Computed values

r²SCAN predicts that the barium strontium rhenium oxide Ba3SrRe2O9 (P63/m, No. 176) (remark: may be too low, without LO-TO splitting) has a highest phonon frequency ω_max of 803 cm-1.

r²SCAN+U+rVV10 gives the thallium iron bromide TlFeBr3 (Pnma, No. 62) a highest phonon frequency ω_max of 229 cm-1, a frequency of the uppermost LO branch as q → 0 of 229 cm-1, a phonon band center of 99 cm-1, a Debye temperature from the first moment of the phonon density of states of 191 K, a largest phonon band gap of 16 cm-1 and a vibrational energy at 0 K of 18.5 meV atom⁻¹.

r²SCAN+rVV10 gives vacancy-ordered double perovskite Cs2PtI6 a highest phonon frequency ω_max of 179 cm-1, a frequency of the uppermost LO branch as q → 0 of 179 cm-1, a phonon band center of 79 cm-1, a Debye temperature from the first moment of the phonon density of states of 152 K, a largest phonon band gap of 30 cm-1 and a vibrational energy at 0 K of 14.7 meV atom⁻¹.

r²SCAN predicts that Ba3 Cu2 Er2 O10 Pt1 (C2/m, No. 12) has a highest phonon frequency ω_max of 654 cm-1, a frequency of the uppermost LO branch as q → 0 of 641 cm-1, a phonon band center of 287 cm-1, a Debye temperature from the first moment of the phonon density of states of 550 K, a largest phonon band gap of 0 cm-1 and a vibrational energy at 0 K of 53.3 meV atom⁻¹.

r²SCAN gives BaCaPb intermetallic (Pnma, No. 62) a highest phonon frequency ω_max of 173 cm-1, a phonon band center of 91 cm-1, a Debye temperature from the first moment of the phonon density of states of 174 K, a largest phonon band gap of 41 cm-1, a vibrational energy at 0 K of 16.9 meV atom⁻¹ and a specific heat cv at 298 K of 0.191 J/(g K).

r²SCAN+U gives NdMnO3 (Pnma) (remark: may be too low, without LO-TO splitting) a highest phonon frequency ω_max of 638 cm-1.

r²SCAN+rVV10 predicts that Mo1 O8 P2 (C2/m, No. 12) has a highest phonon frequency ω_max of 1363 cm-1, a frequency of the uppermost LO branch as q → 0 of 1362 cm-1, a phonon band center of 516 cm-1, a Debye temperature from the first moment of the phonon density of states of 989 K, a largest phonon band gap of 103 cm-1 and a vibrational energy at 0 K of 95.9 meV atom⁻¹.

r²SCAN+rVV10 gives CsNaTe (P4/nmm) a highest phonon frequency ω_max of 188 cm-1, a frequency of the uppermost LO branch as q → 0 of 187 cm-1, a phonon band center of 92 cm-1, a Debye temperature from the first moment of the phonon density of states of 176 K, a largest phonon band gap of 33 cm-1 and a vibrational energy at 0 K of 17.1 meV atom⁻¹.